Calculated properties

Crystal & Space group & System & Theory & Remark & Result \\
\hline
tetragonal Cu3AsS4 & I-42m & oxygen on the sulfur site (OS), 1 in 16 & MACE-MPA-0 (machine-learned potential) & - & substitution energy E_sub -0.8 eV \\
rhombohedral Al7As5Sb2 & R3m & neutral arsenic monovacancy (VAs) (site 3 of 5), 42-atom cell, from the pure elements & r²SCAN & - & ΔE_f 4.6 eV \\
tetragonal La2Sc2BiSb & I4mm & (1 0 0) facet, 4.5 Å film & r²SCAN & - & specific surface energy 1.0 J/m^2 \\
monoclinic Li2PbSnS2Se2 & C2 & arsenic on the sulfur site (AsS), 1 in 8 & GGA-PBEsol & - & substitution energy E_sub 2.2 eV \\
tetragonal Zr2Co2Al & P4/mbm & (1 0 0) facet, 6.9 Å film & HSE06 & - & workfunction 3.4 eV \\
rhombohedral KAlC2O6 & R-3 & neutral oxygen self-interstitial (O_i), 40-atom cell, from the pure elements & GGA-PBEsol & - & ΔE_f 2.0 eV \\
monoclinic ZrTiTa2Si8 & C2 & niobium on the tantalum site (NbTa), 1 in 6 & WC & doubtful: it includes the strain energy of another functional's geometry & substitution energy E_sub -0.4 eV \\
monoclinic HfPt4S4Se6 & C2/m & neutral selenium monovacancy (VSe) (site 3 of 3), 30-atom cell & r²SCAN+D3(BJ) & - & avg. 1NN radial relaxation around the defect (+ outward, − inward) 0.044 Å; maximum host-atom displacement Δr_max 0.214 Å \\